Computed values

At the DFT-HSE06 level, PtPd2Li in P4/mmm shows a D(E) averaged from about 0.2 eV below to about 0.2 eV above EF of 0.602 states/eV per atom, an avg. Fermi velocity vF of 4.598 10⁵ m/s, an isotropic shear modulus μ (Hill approximation) of 48.87 GPa, a polycrystalline Young's modulus (Hill) of 131.8 GPa, an elastic constant C11 of 190.2 GPa and an elastic constant C12 of 93.89 GPa.
At the GAM level, Zr6WPt in I4/mmm (-0.8% uniaxial strain along [110]) shows a D(E) averaged from about 0.2 eV below to about 0.2 eV above EF of 1.276 states/eV per atom, a strain-induced change in total energy of 0.650 meV per atom and a uniaxial stress (+ tensile, − compressive) of -1.033 GPa.
According to DFT (LDA), AgInGa in Ima2 (on the lattice of AgInSn) has a D(E) averaged from about 0.2 eV below to about 0.2 eV above EF of 0.420 states/eV per atom.
According to DFT (LDA), CuAl5 in Pmmm has a D(E) averaged from about 0.2 eV below to about 0.2 eV above EF of 0.344 states/eV per atom.
At the SCAN level, Ca3Li2Al in P4/mmm shows a D(E) averaged from about 0.2 eV below to about 0.2 eV above EF of 0.688 states/eV per atom.
According to DFT-HSE06, orthorhombic chromium monoboride (+2.4% shear strain between [100] and [010]) has a D(E) averaged from about 0.2 eV below to about 0.2 eV above EF of 0.411 states/eV per atom, an avg. Fermi velocity vF of 4.966 10⁵ m/s, a strain-induced change in total energy of 3.611 meV per atom and a shear stress of 6.021 GPa.
At the vdW-DF-cx level, SnCu in P6/mmm shows a D(E) averaged from about 0.2 eV below to about 0.2 eV above EF of 0.398 states/eV per atom and an energy per atom referenced to the P63/mmc structure of 101.9 meV per atom.
According to HISS, D022 NbNi3 has a D(E) averaged from about 0.2 eV below to about 0.2 eV above EF of 0.256 states/eV per atom and an avg. Fermi velocity vF of 6.415 10⁵ m/s.
At the r2SCAN-L level, TiHfCAs in P-6m2 shows a D(E) averaged from about 0.2 eV below to about 0.2 eV above EF of 0.602 states/eV per atom.
At the DFT-PBEsol level, InLaYAl in F-43m shows a D(E) averaged from about 0.2 eV below to about 0.2 eV above EF of 0.468 states/eV per atom and an avg. Fermi velocity vF of 4.356 10⁵ m/s.
According to DFT-r2SCAN, NiCuSb2 in P-3m1 (-1% biaxial strain in the (11-20) plane) has a D(E) averaged from about 0.2 eV below to about 0.2 eV above EF of 0.356 states/eV per atom, an avg. Fermi velocity vF of 7.702 10⁵ m/s, a strain-induced change in total energy of 1.899 meV per atom and a mean in-plane normal stress in the tension-positive convention of -1.690 GPa.
According to DFT-HSE06, ZrTi2B2 in I4/mmm has a D(E) averaged from about 0.2 eV below to about 0.2 eV above EF of 0.699 states/eV per atom.
At the WC level, VP in I41md (on the lattice of WP) shows a D(E) averaged from about 0.2 eV below to about 0.2 eV above EF of 0.353 states/eV per atom and an avg. Fermi velocity vF of 2.149 10⁵ m/s.
At the AM05 level, TaMo2 in Cmcm shows a D(E) averaged from about 0.2 eV below to about 0.2 eV above EF of 0.519 states/eV per atom.
At the DFT-HSE06 level, Ca2InSn in P4/mmm shows a D(E) averaged from about 0.2 eV below to about 0.2 eV above EF of 0.310 states/eV per atom, an isotropic shear modulus μ (Hill approximation) of 28.77 GPa, a polycrystalline Young's modulus (Hill) of 68.97 GPa, an elastic constant C11 of 67.03 GPa, an elastic constant C12 of 10.03 GPa and an elastic constant C13 of 29.02 GPa.
According to SG4, WC-type ruthenium monoboride (+2% biaxial strain in the (10-10) plane) has a D(E) averaged from about 0.2 eV below to about 0.2 eV above EF of 0.274 states/eV per atom, an avg. Fermi velocity vF of 6.579 10⁵ m/s, a strain-induced change in total energy of 16.88 meV per atom and a mean in-plane normal stress in the tension-positive convention of 13.34 GPa.
At the DFT-PBEsol level, MgLaCu2Zn2 in P-3m1 shows a D(E) averaged from about 0.2 eV below to about 0.2 eV above EF of 0.698 states/eV per atom.
According to MS2, ZnLi3 in Pm-3m has a D(E) averaged from about 0.2 eV below to about 0.2 eV above EF of 0.389 states/eV per atom and an avg. Fermi velocity vF of 7.985 10⁵ m/s.
According to DFT (LDA), MoRuAu in I4mm has a D(E) averaged from about 0.2 eV below to about 0.2 eV above EF of 0.884 states/eV per atom and an avg. Fermi velocity vF of 2.404 10⁵ m/s.
At the DFT-HSE06 level, ZrPdGe in P63mc shows a D(E) averaged from about 0.2 eV below to about 0.2 eV above EF of 0.221 states/eV per atom.
According to DFT (LDA), Hf2MoPt in Fm-3m has a D(E) averaged from about 0.2 eV below to about 0.2 eV above EF of 0.346 states/eV per atom and an avg. Fermi velocity vF of 4.836 10⁵ m/s.
At the r2SCAN+D3(BJ)-ATM level, Ge2Sn4SiC in Amm2 (-1.6% uniaxial strain along [100]) shows a D(E) averaged from about 0.2 eV below to about 0.2 eV above EF of 0.138 states/eV per atom, a strain-induced change in total energy of 1.736 meV per atom and a uniaxial stress (+ tensile, − compressive) of -1.346 GPa.
At the HISS level, TiRuNiAl in F-43m (remark: doubtful: the average over energy may be far from the value at the Fermi level itself, and can even change the other way) shows a D(E) averaged from about 0.2 eV below to about 0.2 eV above EF of 0.558 states/eV per atom.
At the SCAN level, Nb2O3 in C2/c shows a D(E) averaged from about 0.2 eV below to about 0.2 eV above EF of 0.255 states/eV per atom.
At the DFT (LDA) level, ordered Zr0.5Hf0.5S1.5Te0.5 in P3m1 shows a D(E) averaged from about 0.2 eV below to about 0.2 eV above EF of 0.270 states/eV per atom.
At the SCAN level, LaNi2P2 in I4/mmm shows a D(E) averaged from about 0.2 eV below to about 0.2 eV above EF of 0.395 states/eV per atom.
According to DFT-r2SCAN, Mo2CoB2 in Immm (-0.5% biaxial strain in the (001) plane) has a D(E) averaged from about 0.2 eV below to about 0.2 eV above EF of 0.520 states/eV per atom, a strain-induced change in total energy of 1.074 meV per atom and a mean in-plane normal stress in the tension-positive convention of -3.398 GPa.
At the MS2 level, Hf2ZrRh in P4/mmm shows a D(E) averaged from about 0.2 eV below to about 0.2 eV above EF of 0.929 states/eV per atom and an avg. Fermi velocity vF of 3.433 10⁵ m/s.
At the r2SCAN+SOC level, NaPd3B in P6/mmm shows a D(E) averaged from about 0.2 eV below to about 0.2 eV above EF of 0.196 states/eV per atom.
According to WC, PtAl4Ga in P4/mmm has a D(E) averaged from about 0.2 eV below to about 0.2 eV above EF of 0.260 states/eV per atom.
At the r2SCAN+rVV10 level, NiAgCu3 in Imm2 (-3% biaxial strain in the (001) plane) shows a D(E) averaged from about 0.2 eV below to about 0.2 eV above EF of 0.443 states/eV per atom.
According to DFT-PBEsol, ordered CdSe0.2Te0.8 in R-3m has a D(E) averaged from about 0.2 eV below to about 0.2 eV above EF of 0.364 states/eV per atom, an isotropic shear modulus μ (Hill approximation) of 23.35 GPa, a polycrystalline Young's modulus (Hill) of 61.88 GPa, an elastic constant C11 of 86.81 GPa, an elastic constant C12 of 42.69 GPa and an elastic constant C13 of 46.70 GPa.